Compound	Space group	Theory	Remark	Result
Al(100) deposited on CsS(011)	-	r2SCAN+rVV10 with HSE06 band edges	this method failed a lab check: a barrier's change between two metals on one substrate	barrier height Φ<sub>Bn</sub> 2.24 eV; barrier height Φ<sub>Bp</sub> 0.463 eV
Ti2WSi6	C222	PBEsol	-	theoretical density 6.09 g cm⁻³; energy relative to competing phases -14 meV/atom; total DOS at the Fermi energy 0.26 per eV per atom
I-42d AgInSe2(101) on P3221 SiO2(10-10)	-	r2SCAN+rVV10 with HSE06 band edges	-	ΔE<sub>v</sub> (AgInSe<sub>2</sub> relative to SiO<sub>2</sub>) 3.39 eV; ΔE<sub>c</sub> (AgInSe<sub>2</sub> relative to SiO<sub>2</sub>) -3.59 eV
Ca(100) on CsCl(110)	-	r2SCAN+rVV10	-	minimum interfacial distance 2.91 Å